Simulation summary

According to DFT-PBEsol, Ni diffusion along the Σ5 (001) twist grain boundary in fcc Cu (remark: the same calculation in r2SCAN missed its lab check; may depend on the cell's width) has a migration energy of the Ni interstitial or interstitialcy along [310] of 0.32 eV and a migration energy of the Ni interstitial or interstitialcy along [1̄30] of 0.32 eV.